First-principles data

crystal  symmetry  method  theoretical E_g (direct) [eV]
PbSc2Te4  R-3m, rhombohedral  r2SCAN+rVV10  1.194